DFT results

Task: estimate the PBEsol result for C-decorated Σ3 (111)[1$\bar{1}$0] STGB of BCC Mo (segregant areal density 1.45 nm^-2) (remark: the same calculation in r2SCAN missed its lab check).
Answer: segregation energy from its most stable site in bulk Mo (negative if bound) (most stable site) -2.40 eV